First-principles data

r²SCAN+rVV10 predicts that wurtzite-derived ZnTiN2 (210) (remark: perhaps lowered by a distortion) has an E_surf of 2.00 J/m².
r²SCAN+rVV10 gives Ga1 Nb1 Zn2 (112) (space group P4/mmm, no. 123) an E_surf of 2.10 J/m².
r²SCAN+rVV10 predicts that As1 Sb1 Se3 (301) (space group Pnma, no. 62) has an E_surf of 0.26 J/m².
r2SCAN predicts that the (10-13) surface of LaRhTeO6 (space group P-31c) (remark: may be polar) has an E_surf of 1.34 J/m².
r²SCAN+rVV10 gives Ge1 Sc1 V1 (001) (space group I4/mmm, no. 139) an E_surf of 1.14 J/m².
r2SCAN predicts that Co1 Mo1 Ti4 (130) (space group Cmmm, no. 65) has an E_surf of 2.08 J/m².
r2SCAN predicts that Hf3 Mg1 N4 (101) (space group C2/m, no. 12) has an E_surf of 1.57 J/m².
r2SCAN predicts that the (3-1-21) surface of Hf12TiN7 (space group R-3) has an E_surf of 1.97 J/m².